Simulation summary

* tetragonal Na3PS4 (space group P-421c): r2SCAN+rVV10 formation energy -1.06 eV per atom
* In3NbS2 (space group #187): r2SCAN+rVV10 formation energy -0.70 eV per atom
* Li6BeO4 (space group P-43m): r2SCAN formation energy -2.13 eV per atom
* La2Bi3Te3I9 (space group Cm): HSE06+D3 formation energy -0.98 eV per atom
* LaYFe4B4 (space group #123): r2SCAN formation energy -0.29 eV per atom
* LiIn3 (space group #221): r2SCAN+rVV10 formation energy -0.19 eV per atom
* Au2AgAl (space group #225): r2SCAN formation energy -0.19 eV per atom
* lead chloroiodide (PbICl) (space group #166): r2SCAN+rVV10 formation energy -1.07 eV per atom
* CuScTe2 (space group #160): HSE06 formation energy -0.99 eV per atom
* Li2Zn2SiTe5 (space group #5): r2SCAN formation energy -0.60 eV per atom
* Cs2Ca2O3 (space group #14): r2SCAN+rVV10 formation energy -2.28 eV per atom
* NaBa2NH2 (space group R-3m): r2SCAN+rVV10 formation energy -0.56 eV per atom
* potassium isocyanate (KOCN) (space group #38): r2SCAN formation energy -1.06 eV per atom
* Re3Be2Al (space group #123): r2SCAN formation energy 0.08 eV per atom
* CsCl-type LaAg (space group #221): r2SCAN formation energy -0.26 eV per atom
* BaBiO2I (space group #107): r2SCAN+rVV10 formation energy -1.97 eV per atom